Compound; Case; Theory; Remark; Result
amorphous In-Ga-O with In:Ga = 1:5; "O atom (neighbours Ga at 1.81 Å (which has 4 O), Ga at 1.84 Å (4 O), Ga at 2.04 Å (3 O); 2.94 Å from the defect) at an O vacancy (charge 0; the missing O was bonded to 4 Ga; nearest metals Ga at 1.5 Å, Ga at 2.0 Å, Ga at 2.3 Å, Ga at 2.4 Å and Ga at 3.3 Å)"; r²SCAN with half a core hole; "such values missed their lab check; a learned potential made the glass"; "defect-induced shift of the same atom's O K-edge onset -1.06 eV; change in oxygen K-edge X-ray absorption centroid energy from that of the same atom without the defect -0.49 eV"
amorphous In-Zn-O with In:Zn = 5:1; O atom (of those within 4 Å) whose 1s level changes most at an O vacancy (charge 0); LAK with a full core hole on r²SCAN geometries; "such values missed their lab check; a learned potential made the glass; most sites may ionize in a larger cell; some sites aren't minima in HSE06; some sites include a lasting rearrangement of the glass"; "O K-edge absorption onset shift relative to the same atom without the defect, maximum over 21 sites 0.06 eV; O K-edge onset shift std. dev. (1σ, 21 sites) 0.17 eV; mean change in the oxygen K-edge X-ray absorption onset energy of the same atom on introducing the defect (3 sites coordinated to 2 In and 2 Zn) -0.11 eV; site-matched ΔE0 of the O K edge onset relative to the pristine host, averaged over 4 sites bonded to 3 In -0.22 eV; mean change in the oxygen K-edge X-ray absorption onset energy of the same atom on introducing the defect (8 sites coordinated to 3 In and 1 Zn) -0.22 eV; site-matched ΔE0 of the O K edge onset relative to the pristine host, averaged over 4 sites bonded to 4 In -0.37 eV"
amorphous In-Zn oxide (In:Zn = 2:1); "O atom (neighbours In at 2.14 Å (which has 5 O), In at 2.19 Å (5 O), In at 2.31 Å (4 O), In at 2.54 Å (6 O); 2.1 Å from the defect) at an O vacancy (charge 0; the missing O was bonded to 3 In; nearest metals In at 1.9 Å, In at 2.0 Å, In at 2.5 Å, Zn at 3.0 Å and Zn at 3.1 Å)"; r²SCAN with half a core hole; "such values missed their lab check; a learned potential made the glass"; "defect-induced shift of the same atom's O K-edge onset -0.30 eV; change in oxygen K-edge X-ray absorption centroid energy from that of the same atom without the defect -0.06 eV"
amorphous In-Ga-O with In:Ga = 1:2; "O atom (of a hydroxyl; neighbours Ga at 2.00 Å (which has 5 O), In at 2.19 Å (5 O), In at 2.40 Å (6 O); H at 0.986 Å; 0.99 Å from the defect) at interstitial H (charge +1; as a hydroxyl; nearest metals Ga at 2.5 Å, In at 2.6 Å, Ga at 2.6 Å, In at 2.7 Å and In at 2.9 Å)"; r²SCAN with a full core hole; "such values missed their lab check; a learned potential made the glass"; "defect-induced shift of the same atom's O K-edge onset 1.90 eV; change in oxygen K-edge X-ray absorption centroid energy from that of the same atom without the defect 0.79 eV"
amorphous InGaZnO4; "O atom (neighbours Ga at 1.87 Å (which has 5 O), In at 1.99 Å (5 O), In at 2.17 Å (6 O); 2.56 Å from the defect) at an O vacancy (charge +2; the missing O was bonded to 2 In and 2 Ga; nearest metals In at 2.2 Å, Ga at 2.3 Å, Ga at 2.4 Å, In at 2.7 Å and Ga at 3.3 Å)"; r²SCAN with a full core hole; "such values missed their lab check; a learned potential made the glass"; "defect-induced shift of the same atom's O K-edge onset -0.81 eV; change in oxygen K-edge X-ray absorption centroid energy from that of the same atom without the defect -0.09 eV"
amorphous indium gallium zinc oxide with an atomic ratio of In:Ga:Zn = 2:3:1; "O atom (neighbours Ga at 1.92 Å (which has 4 O), Ga at 1.93 Å (4 O), Zn at 2.22 Å (4 O), Zn at 2.25 Å (4 O); 1.72 Å from the defect) at an O vacancy (charge +2; the missing O was bonded to 2 Ga and 1 Zn; nearest metals Ga at 2.0 Å, Zn at 2.1 Å, Zn at 2.7 Å, Ga at 3.2 Å and Ga at 3.2 Å)"; r²SCAN with a full core hole; "such values missed their lab check; a learned potential made the glass; includes a lasting rearrangement of the glass"; "defect-induced shift of the same atom's O K-edge onset 0.39 eV; change in oxygen K-edge X-ray absorption centroid energy from that of the same atom without the defect -0.19 eV"
amorphous indium gallium zinc oxide with an atomic ratio of In:Ga:Zn = 3:1:2; "O atom (of a hydroxyl; neighbours Zn at 2.11 Å (which has 4 O), In at 2.17 Å (5 O), In at 2.34 Å (6 O); H at 0.980 Å; 0.98 Å from the defect) at interstitial H (charge +1; as a hydroxyl; nearest metals Zn at 2.4 Å, In at 2.5 Å, Zn at 2.7 Å, In at 2.8 Å and Ga at 2.8 Å)"; LAK with a full core hole on r²SCAN geometries; "such values missed their lab check; a learned potential made the glass"; "defect-induced shift of the same atom's O K-edge onset 2.34 eV; change in oxygen K-edge X-ray absorption centroid energy from that of the same atom without the defect 0.61 eV"
amorphous In-Ga-O with In:Ga = 1:1; "O atom (neighbours Ga at 1.83 Å (which has 4 O), Ga at 1.92 Å (4 O), Ga at 1.96 Å (3 O); 3.3 Å from the defect) at an O vacancy (charge 0; the missing O was bonded to 3 In and 1 Ga; nearest metals Ga at 1.6 Å, In at 2.1 Å, In at 2.6 Å, In at 2.6 Å and Ga at 3.6 Å)"; LAK with a full core hole on r²SCAN geometries; "such values missed their lab check; a learned potential made the glass"; "defect-induced shift of the same atom's O K-edge onset -0.39 eV; change in oxygen K-edge X-ray absorption centroid energy from that of the same atom without the defect -0.02 eV"
amorphous indium gallium zinc oxide with an atomic ratio of In:Ga:Zn = 1:4:1; "O atom (neighbours Ga at 1.84 Å (which has 4 O), Ga at 1.87 Å (4 O), Ga at 1.88 Å (4 O); 2.55 Å from the defect) at an O vacancy (charge 0; the missing O was bonded to 3 Ga; nearest metals Ga at 1.4 Å, Ga at 1.7 Å, Ga at 2.4 Å, Ga at 3.5 Å and In at 3.6 Å)"; r²SCAN with a full core hole; "such values missed their lab check; a learned potential made the glass"; "defect-induced shift of the same atom's O K-edge onset -0.41 eV; change in oxygen K-edge X-ray absorption centroid energy from that of the same atom without the defect -0.35 eV"
amorphous In-Ga oxide (In:Ga = 2:1); "O atom (of a hydroxyl; neighbours In at 2.12 Å (which has 6 O), In at 2.17 Å (6 O), In at 2.34 Å (6 O); H at 0.998 Å; 1.0 Å from the defect) at interstitial H (charge +1; as a hydroxyl; nearest metals In at 2.4 Å, In at 2.4 Å, In at 2.7 Å, Ga at 2.7 Å and Ga at 2.9 Å)"; LAK with a full core hole on r²SCAN geometries; "such values missed their lab check; a learned potential made the glass"; "defect-induced shift of the same atom's O K-edge onset 2.21 eV; change in oxygen K-edge X-ray absorption centroid energy from that of the same atom without the defect 1.14 eV"
amorphous indium gallium zinc oxide with an atomic ratio of In:Ga:Zn = 3:1:1; "O atom (neighbours Zn at 1.84 Å (which has 3 O), Zn at 1.89 Å (4 O), In at 2.07 Å (5 O); 2.65 Å from the defect) at an O vacancy (charge 0; the missing O was bonded to 3 In and 1 Zn; nearest metals In at 1.8 Å, In at 2.1 Å, Zn at 2.4 Å, In at 2.4 Å and Ga at 2.9 Å)"; r²SCAN with half a core hole; "such values missed their lab check; a learned potential made the glass"; "defect-induced shift of the same atom's O K-edge onset -0.42 eV; change in oxygen K-edge X-ray absorption centroid energy from that of the same atom without the defect -0.06 eV"
amorphous In-Zn oxide (In:Zn = 1:3); "O atom (of a hydroxyl; neighbours Zn at 2.04 Å (which has 4 O), Zn at 2.05 Å (4 O), In at 2.21 Å (6 O); H at 1.005 Å; 1.01 Å from the defect) at interstitial H (charge +1; as a hydroxyl; nearest metals Zn at 2.3 Å, Zn at 2.4 Å, In at 2.7 Å, Zn at 2.9 Å and Zn at 3.2 Å)"; r²SCAN with a full core hole; "such values missed their lab check; a learned potential made the glass; includes a lasting rearrangement of the glass"; "defect-induced shift of the same atom's O K-edge onset 1.61 eV; change in oxygen K-edge X-ray absorption centroid energy from that of the same atom without the defect 1.27 eV"
amorphous Ga-Zn oxide (Ga:Zn = 2:1); "O atom (neighbours Ga at 1.85 Å (which has 4 O), Ga at 1.87 Å (3 O), Zn at 2.17 Å (6 O); 2.92 Å from the defect) at an O vacancy (charge 0; the missing O was bonded to 2 Ga and 1 Zn; nearest metals Ga at 1.5 Å, Ga at 1.7 Å, Zn at 2.2 Å, Ga at 3.2 Å and Ga at 3.3 Å)"; r²SCAN with a full core hole; "such values missed their lab check; a learned potential made the glass"; "defect-induced shift of the same atom's O K-edge onset -1.07 eV; change in oxygen K-edge X-ray absorption centroid energy from that of the same atom without the defect 0.17 eV"
amorphous Ga-Zn-O with Ga:Zn = 5:1; "O atom (neighbours Ga at 1.84 Å (which has 3 O), Ga at 1.86 Å (4 O), Zn at 1.87 Å (4 O); 2.96 Å from the defect) at an O vacancy (charge 0; the missing O was bonded to 3 Ga; nearest metals Ga at 1.5 Å, Ga at 1.6 Å, Ga at 2.2 Å, Ga at 3.4 Å and Ga at 3.7 Å)"; r²SCAN with half a core hole; "such values missed their lab check; a learned potential made the glass"; "defect-induced shift of the same atom's O K-edge onset -0.34 eV; change in oxygen K-edge X-ray absorption centroid energy from that of the same atom without the defect -0.20 eV"
amorphous indium gallium zinc oxide with an atomic ratio of In:Ga:Zn = 1:3:2; "O atom (neighbours Ga at 1.87 Å (which has 4 O), Ga at 1.88 Å (4 O), In at 2.16 Å (5 O); 2.72 Å from the defect) at an O vacancy (charge +2; the missing O was bonded to 2 In and 1 Ga; nearest metals In at 2.2 Å, Ga at 2.8 Å, In at 3.0 Å, Zn at 3.2 Å and Ga at 3.3 Å)"; LAK with a full core hole on r²SCAN geometries; "such values missed their lab check; a learned potential made the glass"; "defect-induced shift of the same atom's O K-edge onset -0.29 eV; change in oxygen K-edge X-ray absorption centroid energy from that of the same atom without the defect -0.19 eV"
amorphous In-Zn-O with In:Zn = 1:2; "O atom (neighbours Zn at 1.92 Å (which has 3 O), Zn at 1.93 Å (4 O), Zn at 1.97 Å (4 O), Zn at 2.13 Å (5 O); 3.31 Å from the defect) at an O vacancy (charge +2; the missing O was bonded to 1 In and 3 Zn; nearest metals Zn at 2.3 Å, In at 2.4 Å, Zn at 2.8 Å, Zn at 2.9 Å and Zn at 3.0 Å)"; r²SCAN with half a core hole; "such values missed their lab check; a learned potential made the glass"; "defect-induced shift of the same atom's O K-edge onset -0.77 eV; change in oxygen K-edge X-ray absorption centroid energy from that of the same atom without the defect -0.25 eV"